## GeTeS glass (atomic ratio Ge:Te:S = 32:20:48)
r2SCAN results
remark: a learned potential made the glass
low-frequency dielectric constant: 10.6

## amorphous La87Zr13 oxide
r2SCAN results
remark: a learned potential made the glass
low-frequency dielectric constant: 28.9